First-principles data

1. LaZrC [Pmmn]: PBEsol transverse speed of sound in a polycrystal 2.192 km/s, elastic Debye temperature 260.8 K
2. rhombohedral GaIn₃Se₄ [R3m, rhombohedral], ε_biax = +3% in the (0001) plane: GW (G0W0 from r²SCAN) computed band gap 0.6 eV
3. CdCN2 [R-3m], +2.4% shear strain between [11-20] and [1-100]: DSH computed smallest direct gap 4.521 eV
4. trigonal Pt₂MoSe₄Te₂ [P3̄m1, trigonal]: HISS computed band gap 0.0 eV
5. PdZn2 [P4/mmm]: PBEsol density 7.757 g/cm³, mean distance to the nearest neighbour 2.550 Å, lattice constant a 4.293 Å, lattice constant c 2.755 Å, mean distance from the Zn site to its 15 nearest neighbours 3.223 Å
6. AlB2-type TaB2 [P6/mmm], -1% uniaxial strain along [11-20]: r2SCAN computed band gap 0.0 eV; vs experimental value: unstrained TaB2 (P6/mmm): band gap 0 eV (metallic, no gap)
7. orthorhombic Zr₄CN₃ [Pmmm, orthorhombic]: r2SCAN density of states within about 0.2 eV of the Fermi level 0.310 states/eV per atom, shear modulus (Hill average) 168.6 GPa, Young's modulus (Hill average) 414.3 GPa, Poisson's ratio (Hill average) 0.229, longitudinal speed of sound in a polycrystal 8.244 km/s, transverse speed of sound in a polycrystal 4.888 km/s
8. LaCo4Ga [Cmmm]: PBEsol volume 14 Å³ per atom
9. rhombohedral B₂PSb [R3m, rhombohedral], 12 GPa: HSE06 computed band gap 0.8 eV
10. tetragonal Al₃MgBa [I4̄m2, tetragonal], -1% [100] uniaxial strain: PBEsol lowest optical phonon at the zone centre (negative if imaginary) 108.2 cm⁻¹
11. rhombohedral TaAg₃SSe₃ [R3m, rhombohedral]: PBEsol (remark: without LO-TO splitting) highest zone-center phonon 378 cm⁻¹
12. rhombohedral InAuPtCa [R3m, rhombohedral]: r2SCAN computed band gap 0.0 eV